Within r²SCAN+rVV10, the reaction Si-Si + HCl → Si-Cl + H-Si of one molecule with one Si-Si bond in a-Si:H with 10 at.% H (H12Si108 model) (at one 2.29 Å bond selected for its low-energy transition state, attacked Si coordinated to 4 Si, leaving Si to 4 Si at 62°, 111° and 138° to that bond) (remark: barely checked against measurements; a learned potential made the glass; some cells of the glass have a lower form; probably about 0.2 eV too low, to judge by coupled cluster on molecules; the attacked bond doesn't fully break) is found to have a TS energy (relative to the isolated molecule and bare glass) of -0.06 eV.
Within r²SCAN+rVV10, the reaction Si-O + NH3 → Si-NH2 + H-O of one molecule with one Si-O bond in a-La2Si2O7 (at a representative 1.71 Å Si–O bond, with the attacked Si coordinated by 4 O, and the leaving O by 2 Si and 1 La at 88° and 127° to that bond) (remark: barely checked against measurements; a learned potential made the glass; other bonds change too; probably about 0.2 eV too low, to judge by coupled cluster on molecules; the search is unsure in glasses with a metal; the highest of 2 saddles; includes a lasting rearrangement of the glass; a higher saddle may lie on the way) is found to have a TS energy (relative to the isolated molecule and bare glass) of 1.96 eV.
The reaction Se-Se + HCl → Se-Cl + H-Se of one molecule with one Se-Se bond in a-GeSe2 (at one 2.4 Å bond picked for a low transition state, with the attacked Se bonded to 1 Ge and 1 Se, and the leaving Se to 1 Ge and 1 Se at an angle of 94° to the bond) was studied in r²SCAN+rVV10 (remark: barely checked against measurements; a learned potential made the glass; probably about 0.2 eV too low, to judge by coupled cluster on molecules; the highest of 2 saddles), where its TS energy (relative to the isolated molecule and bare glass) equals 1.33 eV and its Ea (from the molecule's lowest state next to the bond) equals 1.20 eV.
Within PBE0-D3(BJ) on r²SCAN+rVV10 geometries, the reaction Si-H + H2S → Si-SH + H2 of one molecule with one Si-H bond in amorphous SiC:H dielectric whose H atomic fraction is 42% (represented by Si40C44H60) (for one typical 1.48 Å Si–H bond, with the attacked Si bonded to 1 H, 1 C and 2 Si, and the leaving H to 1 Si) (remark: barely checked against measurements; the glass is a bond-switching model; probably about 0.2 eV too low, to judge by coupled cluster on molecules) is found to have a TS energy (relative to the isolated molecule and bare glass) of 2.44 eV and an Ea (from the molecule's lowest state next to the bond) of 2.54 eV.